Q: What does r²SCAN give for VPtGa (Cmcm) (-4.5% uniaxial strain along [010], other dimensions held)?
A: The electronic DOS in a window of about ±0.4 eV centered on the Fermi energy is 0.619 states/eV per atom and the maximum local spin moment is 1.687 μ_B.

Q: What does r²SCAN give for Hf3TiC2S2 (P-3m1) (P-3m1 order with 20% unlike pairs)?
A: The electronic DOS in a window of about ±0.4 eV centered on the Fermi energy is 0.232 states/eV per atom and the total-energy difference E − E(ordered P3m1) is -0.082 meV atom⁻¹.

Task: estimate the r²SCAN result for orthorhombic NbTaTi₂O₈ (No. 21).
Answer: electronic DOS in a window of about ±0.4 eV centered on the Fermi energy 0.436 states/eV per atom, spin polarization near the Fermi level 72.02 % and maximum local spin moment 0.569 μ_B

Task: estimate the r²SCAN result for hexagonal IrCu₁₁ (No. 189) ((112̄0) biaxial strain, ε = -1.5%).
Answer: electronic DOS in a window of about ±0.4 eV centered on the Fermi energy 0.398 states/eV per atom, strain energy Es 4.206 meV atom⁻¹ and mean in-plane stress (negative in compression) -3.807 GPa